Computed values

formula  space group  case  theory  result
Ti2VCN2  P3m1, no. 156  -  DFT (PBE)  volume 9.4 Å³ per atom
Pd3Rh3SbBi5  Cm, no. 8  -1.2% uniaxial deformation along [010]  DFT (PBE)  lattice constant a 13.62 Å; lattice constant b 4.196 Å; lattice constant c 9.291 Å; density 11.26 g/cm³; mean distance to the nearest neighbour 2.771 Å; shortest distance from Rh to its first shell of neighbours 2.720 Å